First-principles data

MgZn3W4O16 (C2); DFT-HSE06; average bond length from Zn to its 6 closest atoms: 2.123 angstrom; average bond length from Mg to its 6 closest atoms: 2.104 angstrom
ordered CsMg0.5Zn0.5TlF4 (Amm2, #38); DFT-HSE06; average bond length from Zn to its 6 closest atoms: 2.076 angstrom